{"formula": "YbAgGe", "sg": "P-62m", "xc": "optB88-vdW", "magnetic moment per atom [μ_B/atom]": 0.00}
{"formula": "YNi2B2C", "sg": "I4/mmm", "xc": "vdW-DF3-opt2", "magnetic moment per atom [μ_B/atom]": 0.00}
{"formula": "In5RhCe", "sg": "P4/mmm", "xc": "HSE06+D3", "remark": "in its own antiferromagnetic order", "magnetic moment per atom [μ_B/atom]": 0.00}
{"formula": "MnP-type IrSi", "xc": "rVV10", "magnetic moment per atom [μ_B/atom]": 0.00}
{"formula": "almandine (Al2Fe3Si3O12)", "xc": "vdW-DF2", "remark": "in its own antiferromagnetic order", "magnetic moment per atom [μ_B/atom]": 0.00}
{"formula": "C40 NbSi2", "sg": "P6222", "xc": "HSE06", "magnetic moment per atom [μ_B/atom]": 0.00}
{"formula": "D03 Fe3Ga", "sg": "Fm-3m", "xc": "revTPSS", "magnetic moment per atom [μ_B/atom]": 1.54}
{"formula": "Magnéli phase V4O7", "xc": "r2SCAN+D3", "magnetic moment per atom [μ_B/atom]": 0.55}
{"formula": "half-Heusler NiMnSb", "xc": "BLYP", "magnetic moment per atom [μ_B/atom]": 1.33, "observed": "saturation moment per atom = 1.3 μB (C1b)"}
{"formula": "C16 Zr2Ni", "sg": "I4/mcm", "xc": "rVV10", "magnetic moment per atom [μ_B/atom]": 0.00}
{"formula": "hcp Sc", "sg": "P63/mmc", "xc": "LAK", "magnetic moment per atom [μ_B/atom]": 0.67}
{"formula": "Pd", "xc": "OFR2", "magnetic moment per atom [μ_B/atom]": 0.27}
{"formula": "TaMn2", "sg": "P63/mmc", "xc": "rev-vdW-DF2", "remark": "in its own antiferromagnetic order", "magnetic moment per atom [μ_B/atom]": 0.00}
{"formula": "Cr2MgO4", "sg": "Cmcm", "xc": "vdW-DF-cx", "remark": "in its own antiferromagnetic order", "magnetic moment per atom [μ_B/atom]": 0.00}
{"formula": "MnAl2O4 spinel", "sg": "Fd-3m", "xc": "r2SCAN", "remark": "in its own antiferromagnetic order", "magnetic moment per atom [μ_B/atom]": 0.00}
{"formula": "rocksalt TmTe", "case": "valence configuration includes 4f", "xc": "RPBE", "magnetic moment per atom [μ_B/atom]": 0.55}
{"formula": "szomolnokite (FeSO4·H2O)", "sg": "C2/c", "xc": "PBE0", "remark": "in its own antiferromagnetic order", "magnetic moment per atom [μ_B/atom]": 0.00}
{"formula": "CoB", "sg": "Pnma", "xc": "r2SCANh", "magnetic moment per atom [μ_B/atom]": 0.00}
{"formula": "Heusler SnMnRh2", "sg": "Fm-3m", "xc": "r2SCAN+D4", "magnetic moment per atom [μ_B/atom]": 1.25, "observed": "saturation moment per atom = 0.775 μB (L21, spontaneous magnetisation at 4.2 or 5 K)"}
{"formula": "CeN", "sg": "Fm-3m", "xc": "r2SCANh", "magnetic moment per atom [μ_B/atom]": 0.48}
{"formula": "ZnMn2As2", "sg": "P-3m1", "xc": "BLYP", "remark": "in its own antiferromagnetic order", "magnetic moment per atom [μ_B/atom]": 0.00}
{"formula": "green phase CuEr2BaO5", "xc": "revPBE+D3", "remark": "in its own antiferromagnetic order; 4f moments left out", "magnetic moment per atom [μ_B/atom]": 0.00}
{"formula": "Y2C electride", "sg": "R-3m", "xc": "PBE", "magnetic moment per atom [μ_B/atom]": 0.13}
{"formula": "red bronze Mo3KO9", "xc": "HSE06+D3", "magnetic moment per atom [μ_B/atom]": 0.00}